Crystal  Space group  System  experiment  Theory  Remark  Result
hcp Al  #194  -  Al (fcc, Fm-3m): shear modulus = 25 GPa (298 K), Young's modulus = 70 GPa  EAM (force field)  -  isotropic shear modulus μ (Hill approximation) 24.48 GPa; Young's modulus (Voigt–Reuss–Hill average) 66.75 GPa; c$_{11}$ 129.2 GPa; c$_{12}$ 70.38 GPa; c$_{13}$ 53.00 GPa; c$_{33}$ 123.6 GPa
trigonal PdReTe$_4$  #164  at a pressure of 1.5 GPa  -  rev-vdW-DF2  -  near-Fermi-level density of states (DOS, window half-width ≈ 0.2 eV) 0.894 states/eV per atom
vacancy-ordered double perovskite Cs2PtCl6  -  -0.5% uniaxial strain along [111]  -  SCAN  -  directionally averaged hole effective mass (harmonic mean) 3.496 mₑ; total energy per atom referenced to zero strain 0.137 meV per atom; axial stress under uniaxial loading (tensile positive) -0.147 GPa
monoclinic Ni$_2$Cu$_3$  #12  (001) plane strained biaxially by -1%  -  GGA-PBE  -  d$_{max}$ from Cu to its first coordination shell 2.575 Å; strain perpendicular to the (001) plane 1.082 %
Ta2NbN3  P-6  -  -  PW91  -  near-Fermi-level density of states (DOS, window half-width ≈ 0.2 eV) 0.109 states/eV per atom
KInH2O2  Pm  -  -  PBE+D3(BJ)  doubtful: it includes the strain energy of another functional's geometry  formation energy -1.12 eV atom⁻¹
trigonal VRuSi  #157  -  -  GGA-PBEsol  doubtful: the average over energy may be far from the value at the Fermi level itself, and can even change the other way  near-Fermi-level density of states (DOS, window half-width ≈ 0.2 eV) 1.089 states/eV per atom
monoclinic Al$_4$SbPAs$_2$  #6  -  -  GGA-PBEsol  doubtful  mean clamped-ion dielectric constant 10.07; mean long-wavelength refractive index 3.173
orthorhombic TiIr$_3$O$_8$  #65  ε_[001] = +1%, uniaxial  -  SevenNet-0 (machine-learned potential)  -  total energy per atom referenced to zero strain 0.688 meV per atom; axial stress under uniaxial loading (tensile positive) 2.014 GPa
monoclinic InSe  -  -  InSe (phase not stated): electron mass = 0.143 m_e  LDA (VWN)  doubtful  effective mass of electrons 0.20 mₑ
cubic YTiO$_3$  #221  -  YTiO3 (Pnma): band gap = 1.0 eV (Mott gap, approximate)  PBE+U  -  theoretical energy band gap 0.00 eV
CoAuInBi  Pmn21  +3% shear strain between [001] and [010]  -  DFT-LDA  -  near-Fermi-level density of states (DOS, window half-width ≈ 0.2 eV) 0.630 states/eV per atom